DFT results

r2SCAN predicts that AlGa$_{9}$In$_{2}$ (P4/mmm) has an unscreened Drude plasma energy of 8.32 eV, a minimum unscreened plasma energy over polarizations of 5.70 eV, a lowest volume plasmon energy E$_{p}$ of 13.19 eV, a −ε′/ε″ (633 nm) of 2.0, a solar absorptance of an opaque sample of 11 % and a T$_{vis}$ of a 10 nm film of 9 %.
r2SCAN gives Ga$_{3}$La$_{2}$Ni$_{2}$ (C2/m) an unscreened Drude plasma energy of 3.76 eV, a minimum unscreened plasma energy over polarizations of 3.17 eV, a lowest volume plasmon energy E$_{p}$ of 13.10 eV, a −ε′/ε″ (633 nm) of 0.06, a solar absorptance of an opaque sample of 40 % and a T$_{vis}$ of a 10 nm film of 24 %.
r2SCAN gives Ca$_{12}$MgZn$_{6}$ (Im-3) an unscreened Drude plasma energy of 2.23 eV, a lowest volume plasmon energy E$_{p}$ of 9.73 eV, a −ε′/ε″ (633 nm) of 1.8, a solar absorptance of an opaque sample of 25 %, a T$_{vis}$ of a 10 nm film of 52 % and an average imaginary part of the interband relative permittivity (800–2500 nm) of 35.
r2SCAN gives GeIn$_{3}$La$_{3}$Rh$_{2}$ (P-62m) an unscreened Drude plasma energy of 2.80 eV, a minimum unscreened plasma energy over polarizations of 2.63 eV, a lowest volume plasmon energy E$_{p}$ of 12.15 eV, a solar absorptance of an opaque sample of 44 %, a T$_{vis}$ of a 10 nm film of 20 % and a width of the photon-energy range with hyperbolic dispersion of 0.00 eV.
r²SCAN+U gives YCu3Pd4O12 (Im-3) an unscreened Drude plasma energy of 2.13 eV, a lowest volume plasmon energy E$_{p}$ of 0.65 eV, a width of the transparency window above the plasmon of 0.00 eV, a solar absorptance of an opaque sample of 63 %, a T$_{vis}$ of a 10 nm film of 34 % and an average imaginary part of the interband relative permittivity (800–2500 nm) of 3.9.
r2SCAN gives Co$_{2}$Sc$_{2}$Sn (Immm) an unscreened Drude plasma energy of 3.10 eV, a minimum unscreened plasma energy over polarizations of 1.97 eV, a lowest volume plasmon energy E$_{p}$ of 14.18 eV, a solar absorptance of an opaque sample of 45 %, a T$_{vis}$ of a 10 nm film of 23 % and a width of the photon-energy range with hyperbolic dispersion of 0.00 eV.
r2SCAN predicts that AlAu$_{2}$Mg$_{2}$ (P4/mbm) has an unscreened Drude plasma energy of 7.35 eV, a minimum unscreened plasma energy over polarizations of 7.23 eV, a lowest volume plasmon energy E$_{p}$ of 8.82 eV, a −ε′/ε″ (633 nm) of 2.1, a solar absorptance of an opaque sample of 14 % and a T$_{vis}$ of a 10 nm film of 26 %.
r2SCAN predicts that GaNbPd (I4mm) has an unscreened Drude plasma energy of 4.56 eV, a minimum unscreened plasma energy over polarizations of 3.98 eV, a lowest volume plasmon energy E$_{p}$ of 16.39 eV, an interband transition threshold of 0.36 eV, a solar absorptance of an opaque sample of 44 % and a T$_{vis}$ of a 10 nm film of 22 %.
r2SCAN predicts that Cu2TiGa (Fm-3m) has an unscreened Drude plasma energy of 4.83 eV, a lowest volume plasmon energy E$_{p}$ of 15.09 eV, an interband transition threshold of 0.36 eV, a solar absorptance of an opaque sample of 52 %, a T$_{vis}$ of a 10 nm film of 38 % and an average imaginary part of the interband relative permittivity (800–2500 nm) of 14.
r2SCAN gives Cu (Fm-3m) an unscreened Drude plasma energy of 9.27 eV, a lowest volume plasmon energy E$_{p}$ of 10.51 eV, an interband transition threshold of 1.63 eV, a −ε′/ε″ (633 nm) of 1.1, a solar absorptance of an opaque sample of 19 % and a T$_{vis}$ of a 10 nm film of 38 %. In the lab, Cu (Fm-3m) shows a plasma energy of 9.3 eV (bulk, Drude parameter).
r2SCAN predicts that Ni$_{2}$RhSn$_{4}$ (R-3m) has an unscreened Drude plasma energy of 5.90 eV, a minimum unscreened plasma energy over polarizations of 4.20 eV, a lowest volume plasmon energy E$_{p}$ of 15.22 eV, a solar absorptance of an opaque sample of 39 %, a T$_{vis}$ of a 10 nm film of 24 % and a width of the photon-energy range with hyperbolic dispersion of 0.00 eV.
r2SCAN predicts that GdB2C2 (P4/mbm) has an unscreened Drude plasma energy of 4.55 eV, a minimum unscreened plasma energy over polarizations of 4.35 eV, a lowest volume plasmon energy E$_{p}$ of 17.51 eV, a solar absorptance of an opaque sample of 53 %, a T$_{vis}$ of a 10 nm film of 61 % and a width of the photon-energy range with hyperbolic dispersion of 0.00 eV.